## trigonal InGeTe3 [P-31m], sheet, 1 layer
rVV10 results
IP: 5.37 eV

## Ga4AlP3As2 [R3m], (11-20) surface, 5.9 Å film
TM results
IP: 5.38 eV

## monoclinic ZnSeF(100) [C2], 17.0 Å film
HSEsol results
IP: 6.33 eV

## monoclinic PtHf3S8 [P2/m], sheet, 2 layers
rVV10 results
IP: 6.38 eV